Simulation summary

| crystal | space group | system | method | result |
|---|---|---|---|---|
| Cu4MnO5 | P21/m | - | the learned potential PET-OMATPES, at its own relaxed structure and not DFT's | V (MLIP-relaxed) 12.50 Å³ per atom; formation energy from geometry optimization with a machine learning interatomic potential alone -1.004 eV/atom; energy above the hull after geometry optimization with a machine-learning force field alone 65 meV per atom |
| Y2Pt2In | C2/c | no spin | DFT (r2SCAN) | density 10.34 g/cm^3; cohesive energy 5.54 eV/atom; DOS at the Fermi level 0.56 per eV per atom |